Simulation summary

Calculations on a kink in the step along [011] on the (100) surface of Cu (Fm-3m) (unreconstructed, from the vicinal (11 -2 1) surface with kinks 7.6 Å apart and terraces 9.3 Å wide) with RPBE on rescaled PBEsol geometries (remark: the same calculation in r2SCAN+rVV10 missed its lab check; not converged with the slab's thickness or the k-mesh) yield an average thermal kink spacing estimated at 25 °C for non-interacting kinks of 7.8 nm.